Calculated properties

Ga2AlAs3 in Imm2, +2% uniaxial strain along [010]
functional: PET-OMAD-S (machine-learned potential)
volume: 23.0 Å³/atom